Compound	Symmetry	Theory	Result
Mg6Ir7Al16	Fm-3m	r2SCAN	CIELAB lightness 77; CIELAB a* -3; colour coordinate b* 9; metric chroma C*ab 9
Sn₂AlMgSr	I-4m2, No. 119	r2SCAN	imaginary part of the interband dielectric function at 0.5 eV 22; imaginary part of the interband dielectric function at 0.75 eV 14; imaginary part of the interband dielectric function at 1 eV 15; imaginary part of the interband dielectric function at 1.25 eV 15; imaginary part of the interband dielectric function at 1.5 eV 19; imaginary part of the interband dielectric function at 2 eV 20
C₄₀H₁₈F₁₀O₈	P-1, No. 2	r2SCAN+rVV10	mean Bader effective charge QB of C 0.35 e; mean Bader effective charge QB of H 0.10 e; mean Bader effective charge QB of O -1.16 e; mean Bader effective charge QB of F -0.67 e
Ir₂RhCo₂	P-3m1, No. 164	r2SCAN	bare plasma frequency ωpl 6.58 eV; RMS Fermi velocity 4.65 ×10⁵ m/s; figure of merit ρ0λ 6.02 ×10⁻¹⁶ Ω m²; plasma frequency along the direction where it is lowest 4.81 eV; maximum Drude plasma frequency 7.31 eV; ρ × λ (best axis) 5.11 ×10⁻¹⁶ Ω m²